Calculated properties

At the DFT (r2SCAN) level, Cu₄TlS₃ (P4/mmm) shows a density of states N(E) averaged over approximately EF ± 0.2 eV of 0.457 states/eV per atom.
At the DFT (PBEsol) level, ReVTa (Imma) (same cell size and shape as HfVRe) shows a density of states N(E) averaged over approximately EF ± 0.2 eV of 0.931 states/eV per atom.